Simulation summary

Sc3In2N5 (I4/mmm), (110) surface, 9.1 Å film by DFT-PBEsol -> IP 4.2 eV
GeBiSbTe4 (R3m), two-dimensional (2D) nanosheet, 1-layer by DFT-HSE06 (remark: doubtful) -> IP 4.7 eV